crystal	symmetry	experiment	theory	formation energy from the elements [eV/atom]
C$_{36}$H$_{30}$Br$_2$MnO$_2$P$_2$	P1, No. 1	-	r2SCAN+rVV10	-0.12
O$_2$Si	P2/c, No. 13	O2Si (phase not stated): formation enthalpy = -910.9 kJ/mol (298 K)	r2SCAN meta-GGA	-2.99
GdCuPb	P63/mmc	-	r2SCAN meta-GGA	-0.43
AgPdSn$_2$Sr	I$\bar{4}$m2, No. 119	-	r2SCAN meta-GGA	-0.53